Simulation summary

crystal & space group & system & method & remark & result \\
\hline
a-InGaZnO$_4$ surface at a coverage of 6.9 OH/nm² & - & band of the Ga-O stretch of OH bonded to Ga (mixed with the bend of OH bonded to two Zn; the lower in wavenumber of 2 such; 2 modes per cell) at the reacting site before the step O-H* + HfCl4 → O-HfCl3* + HCl, 1.2 nm² cell & rev-vdW-DF2 & such values missed their lab check in r2SCAN+rVV10; one small patch, and a learned potential made the glass & harmonic wavenumber (intensity-weighted mean) 630 cm-1 \\
amorphous Si$_3$N$_4$ surface terminated with 4.3 NH$_2$ and 4.3 NH groups per nm² & - & band of the symmetric N-C stretch of CH3 bonded to N (the lower in wavenumber of 2 such; one mode per cell) at the reacting site after the step N-H* + Hf(NMe2)4 → N-Hf(NMe2)3* + HNMe2, 1.2 nm² cell & PBEsol & such values missed their lab check in r2SCAN+rVV10; one small patch, and a learned potential made the glass; the product may have lower forms & harmonic wavenumber 890 cm-1 \\
dimerized Si(100) slab (2×1 reconstruction, one terminal H per dimer atom) & - & band of the Si-H stretch of SiH bonded to three Si (3 modes per cell) at the reacting site before the step Si-H* + Hf(NEt2)4 → Si-Hf(NEt2)3* + HNEt2, 1.2 nm² cell & PBEsol & - & harmonic wavenumber (intensity-weighted mean) 2096 cm-1 \\
hydroxylated wurtzite ZnO(0001) slab carrying 5.6 bridging OH groups per square nanometer & - & band of the Hf-O stretch of OH bonded to Hf and Zn (one mode per cell) at the reacting site after the step O-H* + HfCl4 → O-HfCl3* + HCl, 1.1 nm² cell & r²SCAN+rVV10 & such values missed their lab check in r2SCAN+rVV10; the slab has an unscreened polarization field; the product may have lower forms & harmonic wavenumber 643 cm-1; harmonic wavenumber with D in place of H 631 cm-1 \\
hydroxylated m-HfO$_2$(001) surface at a bridging OH coverage of 7.6 nm⁻² & - & band of the antisymmetric Hf-O stretch of O bonded to two Hf and Mo (mixed with the skeletal bend at Mo bonded to Cl and five O; skeletal bend at Hf bonded to seven O; one mode per cell) at the reacting site after the step O-H* + MoO2Cl2 → O-MoO2Cl* + HCl, 1.1 nm² cell & rev-vdW-DF2 & such values missed their lab check in r2SCAN+rVV10; the product may have lower forms; less sure, as it couples to atoms that were held & harmonic wavenumber 641 cm-1 \\
α-cristobalite SiO2(101) with 4.9 single silanols per nm² & - & band of the antisymmetric N-C stretch of CH3 bonded to N (the higher in wavenumber of 2 such; 2 modes per cell) at the reacting site after the step O-H* + HfCp(NMe2)3 → O-Hf(NMe2)3* + CpH, 1.6 nm² cell & r²SCAN+rVV10 & such values missed their lab check in r2SCAN+rVV10; the product may have lower forms & harmonic wavenumber (intensity-weighted mean) 1171 cm-1 \\
hydroxylated (1-102) surface of α-Al$_2$O$_3$ at OH coverages of 4.1 nm⁻² (terminal) and 4.1 nm⁻² (bridging) & - & band of the bend of OH bonded to three Al (the 3rd highest in wavenumber of 4 such; one mode per cell) at the reacting site after the step O-H* + SiMe3(NMe2) → O-SiMe3* + HNMe2, 1.2 nm² cell & r²SCAN+rVV10 & such values missed their lab check in r2SCAN+rVV10; the product may have lower forms & harmonic wavenumber 1112 cm-1; harmonic wavenumber with D in place of H 801 cm-1 \\
clean Al(111) & - & band of the bend of CH bonded to two C (mixed with the bend of CH bonded to two C and Ru; bend of CH bonded to Al and two C; the 2nd highest in wavenumber of 6 such; one mode per cell) at the reacting site after the step RuCp2 → Ru(C5H5)* + C5H5*, 1.1 nm² cell & r²SCAN+rVV10 & such values missed their lab check in r2SCAN+rVV10; the product may have lower forms & harmonic wavenumber 1267 cm-1; harmonic wavenumber with D in place of H 995 cm-1 \\
MgO & - & B–B complex (B$_\text{Mg}$–B$_\text{Mg}$), charge -1, C2v symmetry, local vibrational mode: the 3rd highest of 5, shared by the defect's B and B & HSE06 at r²SCAN's lattice & its lab check passed, but had no case like this & harmonic wavenumber 954 cm-1 \\
clean Ru(0001) & - & band of the symmetric Ru-O stretch of OH bonded to three Ru (one mode per cell) at the reacting site after the step H2O → OH* + H* (H2O dissociates at a bond to H), 1.0 nm² cell & r²SCAN+rVV10 & such values missed their lab check in r2SCAN+rVV10; the product may have lower forms & harmonic wavenumber 444 cm-1; harmonic wavenumber with D in place of H 432 cm-1 \\
zinc blende Si$_{0.5}$Ge$_{0.5}$ & F-43m & P–vacancy complex (P$_\text{Ge}$–V$_\text{Si}$), an ordered alloy, charge +1, C3v symmetry, local vibrational mode: the only one, 2-fold degenerate & RPBE at r²SCAN's lattice & - & harmonic wavenumber (64-site cell, one k-point) 433 cm-1 \\
clean Si0.75Ge0.25(001)-2×1 & - & band of the bend of SiH bonded to three Si (2 modes per cell) at the reacting site after the step AsH3(g) → AsH2* + H* (at the two atoms of one dimer (bare Si and bare Si)), 2.4 nm² cell & rev-vdW-DF2 & the product may have lower forms & harmonic wavenumber (intensity-weighted mean) 596 cm-1 \\
H-passivated Ge(111) surface with one H bonded to each top-layer Ge & - & band of the antisymmetric deformation of CH3 bonded to Si (6 modes per cell) at the reacting site after the step Ge-H* + SiMe3(NMe2) → Ge-SiMe3* + HNMe2, 1.2 nm² cell & PBEsol & the product may have lower forms & harmonic wavenumber (intensity-weighted mean) 1382 cm-1 \\
clean Ir(111) & - & loss peak (mostly the umbrella of CH3 bonded to N) in the infrared difference spectrum (after less before, reacting groups only, field normal to the surface, 20 cm-1 line width) of the step SiMe3* → SiMe2* + Me* (earlier: SiMe3(NMe2) dissociates at its bond to NMe2), 1.0 nm² cell & r²SCAN+rVV10 & such values missed their lab check in r2SCAN+rVV10; the product may have lower forms & harmonic wavenumber 1440 cm-1 \\
4H-SiC & - & P–Ti complex (P$_\text{Si}$–Ti$_\text{Si}$), 4H polytype, charge 0, C1 symmetry, local vibrational mode: the only one, mostly of atoms other than the defect's P, in a phonon gap & HSE06 at r²SCAN's lattice & its lab check passed, but had no case like this & harmonic wavenumber 673 cm-1 \\
β-Ga2O3 & C2/m & N on O's site next to Zn on Ga's site, charge +3, at a 4-fold site of Ga and a 3-fold site of O, C1 but nearly Cs symmetry, local vibrational mode: the highest of 2 & PBEsol at r²SCAN's lattice & its lab check passed, but had no case like this & harmonic wavenumber 1008 cm-1 \\
clean Mo(110) & - & band of the Mo-O stretch of O bonded to C and three Mo (the higher in wavenumber of 2 such; one mode per cell) at the reacting site before the step OMe* → O* + CH3* (earlier: OMe is adsorbed alone), 1.1 nm² cell & r²SCAN+rVV10 & such values missed their lab check in r2SCAN+rVV10 & harmonic wavenumber 383 cm-1; harmonic wavenumber with D in place of H 370 cm-1 \\
C & Fd-3m & Sn–C complex (Sn$_\text{C}$–C$_\text{i}$), charge -1, Cs symmetry, local vibrational mode: the 3rd highest of 5 found about its light atoms, mostly of atoms other than the defect's C & PBEsol at r²SCAN's lattice & the defect has a further local mode, which wasn't calculated & harmonic wavenumber 1491 cm-1 \\
bare Rh(111) & - & band of the in-plane vibration of H bonded to three Rh (the higher in wavenumber of 2 such; one mode per cell) at the reacting site after the step N2H4 → NHNH2* + H* (N2H4 dissociates at a bond to H), 1.0 nm² cell & r²SCAN+rVV10 & such values missed their lab check in r2SCAN+rVV10; the product may have lower forms & harmonic wavenumber 801 cm-1; harmonic wavenumber with D in place of H 567 cm-1 \\
wurtzite AlN & P63mc & Y on Al's site next to interstitial H, charge -1, Cs symmetry, local vibrational mode: the 3rd highest of 3 & HSE06 at r²SCAN's lattice & - & harmonic wavenumber 1283 cm-1 \\
BN & F-43m & interstitial B, charge -1, Cs but nearly C2v symmetry, local vibrational mode: the highest of 3, mainly a stretch of N-B & HSE06 at r²SCAN's lattice & - & harmonic wavenumber 1709 cm-1 \\